Calculations on TiH(CH3)Cl2 adsorbed on Al-terminated Al3Ti(110) with rev-vdW-DF2 yield a shortest bond from adsorbate Ti to surface Ti of 2.69 Å, a shortest bond from adsorbate Ti to surface Al of 2.74 Å, a shortest bond from adsorbate C to surface Al of 2.15 Å, a shortest bond from adsorbate Cl to surface Al of 2.38 Å, a shortest bond from adsorbate H to surface Al of 1.73 Å and a Ti-C bond length within the adsorbate of 2.31 Å.
With rev-vdW-DF2, we obtain for Ti(CH3CH(CH2)CH3)Cl3 adsorbed on Al-terminated γ-TiAl(110) a shortest bond from adsorbate Ti to surface Ti of 2.74 Å, a shortest bond from adsorbate Ti to surface Al of 2.75 Å, a shortest bond from adsorbate C to surface Al of 2.18 Å, a shortest bond from adsorbate Cl to surface Al of 2.33 Å, a Ti-C bond length within the adsorbate of 2.38 Å and a longest C-C bond length within the adsorbate of 1.55 Å.
With rev-vdW-DF2, we obtain for TiCpNCl3 adsorbed on N/Ti-terminated TiN(100) a shortest bond from adsorbate Ti to surface Ti of 3.19 Å, a shortest bond from adsorbate Cl to surface Ti of 2.47 Å, a shortest bond from adsorbate N to surface Ti of 1.81 Å, a longest Ti-C bond length within the adsorbate of 2.48 Å, a longest C-C bond length within the adsorbate of 1.42 Å and a longest Ti-Cl bond length within the adsorbate of 2.66 Å.
With r2SCAN+rVV10, we obtain for TiI4 on unpassivated C54-TiSi2(001) (coverage 0.64 per nm², intact) (remark: partly dissociated, with a bond stretched by over 18%; the thin slab distorts; the surface is metastable, as it has a lower form) a shortest bond from adsorbate Ti to surface Ti of 3.15 Å, a shortest bond from adsorbate I to surface Ti of 2.80 Å, a shortest bond from adsorbate Ti to surface Si of 2.49 Å and a largest change in I-Ti bond length on adsorption of 0.521 Å.
Calculations on TiF adsorbed on Ti5Si3(0001) exposing both Si and Ti atoms with rev-vdW-DF2 yield a shortest bond from adsorbate Ti to surface Ti of 2.52 Å, a shortest bond from adsorbate Ti to surface Si of 2.61 Å, a shortest bond from adsorbate F to surface Ti of 2.03 Å and a Ti-F bond length within the adsorbate of 2.01 Å.